r2SCAN run on ScInSn (1 1 6) (space group I41/amd) (remark: on (116), C next to Sn, O to Sc) finished: barrier to splitting adsorbed CO2 in r2SCAN = 1.27 eV
r2SCAN run on CeCu2Si (1 3 1) (space group Cmcm) (remark: on (131), C next to Ce and Cu, O to Ce) finished: barrier to splitting adsorbed CO2 in r2SCAN = 0.62 eV, transition-state energy for splitting CO2 in r2SCAN = -1.40 eV